Simulation summary

At the RPBE//rev-vdW-DF2 level, the reaction CH3CH2I* → CH2CH2I* + H* on Ru(0001) precovered with 2.5 acac per nm² (1.59 nm² cell, acac: acetylacetonate) (remark: the barrier may be too high, as the path starts above the reactants' lowest state) shows an ETS relative to the gas-phase reactant of 1.63 eV.
At the optB88-vdW//rev-vdW-DF2 level, the reaction Si2H6* → 2 SiH3* on Rh(211) precovered with 1.7 hfac per nm² (1.78 nm² cell, hfac: hexafluoroacetylacetonate) (remark: the same calculation in rev-vdW-DF2 missed its lab check on clean surfaces' barriers; the layer has a lower arrangement that the search missed; the layer rearranges into a higher form than its reference, and a lower one may exist; the search may have missed a lower arrangement of the layer; the path may rise further; only an estimate, as no saddle converged) shows an ETS relative to the gas-phase reactant of -0.17 eV.
At the r2SCAN+rVV10//rev-vdW-DF2 level, the reaction Mo((CH3)3CN)2Cl2* → Mo((CH3)3CN)Cl2* + (CH3)3CN* on Mo(110) precovered with 2.3 (CH3)3CN per nm² (1.75 nm² surface supercell) (remark: the same calculation in rev-vdW-DF2 missed its lab check on clean surfaces' barriers; the barrier may be too high, as the path starts above the reactants' lowest state) shows an ETS relative to the gas-phase reactant of -2.59 eV and a difference in gas-referenced transition-state energy between the covered and clean surfaces (covered − clean) of 3.06 eV.
At the rev-vdW-DF2 level, the elementary step Si₂H₆(ad) → SiH₃SiH₂(ad) + H(ad) on acac-modified Ir(211) (ligand density 1.6 nm⁻²) (1.82 nm² cell, acac: acetylacetonate) (remark: this method missed its lab check on clean surfaces' barriers; the layer has a lower arrangement that the search missed; the search may have missed a lower arrangement of the layer; the saddle is mainly another motion than the bond's breaking; a reactant or product has no intact minimum) shows an ETS relative to the gas-phase reactant of -0.48 eV.